Calculated properties

According to GGA-PBEsol, the (0001) face of Mg$_{2}$PdAl (P6$_{3}$/mmc) (4.3 Å film) has a surface energy of 0.91 J/m2.

According to HSE, the neutral N vacancy ($\mathrm{V_{N}}$) (next to 1 Al and 5 Sc) in Sc$_{4}$AlN$_{5}$ (I4/m) (30-atom cell) (remark: doubtful) has a net spin moment of the cell of 0.248 μB and a largest spin moment on one atom of 0.020 μB.

At the GGA-PBEsol level, the (1 0 1) face of MnCo$_{5}$ (P4/mmm) (7.1 Å film) (remark: doubtful) shows a mean distance to the nearest neighbour of 2.368 Å, a distance between the film's outermost nuclei of 6.165 Å and a shortest distance between two atoms of 2.319 Å.

According to HSEsol, the (100) surface of Pb₂AcNaS₄ (I4/mmm) (8.9 Å thick film) (remark: doubtful: it includes the strain energy of another functional's geometry) has a surface energy of 0.39 J/m2.

At the HSE level, Mn$_{2}$CoSb (F$\bar{4}$3m) (remark: doubtful) shows a calculated band gap of 0.00 eV.

At the SOGGA level, the (101) surface of Mg5Zn4Al4 (I4/m) (7.6 Å film) shows a work function of 3.89 eV.

According to HSE, the neutral Al vacancy ($\mathrm{V_{Al}}$) (next to 8 Ag and 4 Al) in Ag$_{4}$CuAl$_{3}$ (P2/m) (32-atom cell) has a density of states within about 0.4 eV of the Fermi level of 0.234 states/eV per atom.

At the r²SCAN level, a thin film exposing the (111) face of Cs$_{2}$MnBr$_{6}$ (about 12 Å thick (on the ordered crystal's own axes), with Tl for the outermost Cs) shows an electron affinity of 6.08 eV.

According to HSE, the (1 0 0) face of CuAl2-type AgIn$_{2}$ (10.2 Å film) (remark: doubtful: it includes the strain energy of another functional's geometry) has a surface energy of 0.66 J/m2.

At the r²SCAN level, Al replacing Hg ($\mathrm{Al_{Hg}}$) (site 2 of 2) in CuHgSeBr (Pmma) (1 in 8) shows a substitution energy of -0.48 eV.

At the r2SCAN+D3(BJ)-ATM level, Sn replacing In ($\mathrm{Sn_{In}}$) in Pd$_{2}$InGa (P6$_{3}$/mmc) (1 in 8) shows a substitution energy of -0.02 eV.

According to LAK, Nb replacing Zr ($\mathrm{Nb_{Zr}}$) in C15 ZrMo$_{2}$ (1 in 8) (remark: doubtful: it includes the strain energy of another functional's geometry) has a substitution energy of 0.46 eV.

At the r²SCAN level, the (0 0 1) face of CrNi$_{4}$ (I4/m) (5.2 Å film) shows a density of states within about 0.2 eV of the Fermi level of 1.371 states/eV per atom, a spin polarisation near the Fermi level of -16.43 % and a largest spin moment on one atom of 3.691 μB.

At the DFT-LDA level, Mo substituting for Ga in Ga2Te5 (I4/m) (1 in 8) (remark: doubtful: it includes the strain energy of another functional's geometry) shows a substitution energy of 2.93 eV.

At the HSE level, Mg$_{2}$Cu$_{3}$Ga (P6$_{3}$/mmc) shows a bulk modulus of 86 GPa.

According to HSE06+D3, a 2D slab of In$_{2}$Ga$_{2}$Se$_{3}$Te (Pm) (2 layers) (remark: doubtful) has an electron affinity of 4.21 eV.